First-principles data

When rhombohedral ordered Al0.5In1.5O3 [R3, #146] is calculated with DFT (PBEsol), the mean atomic volume is 11.6 Å³ per atom.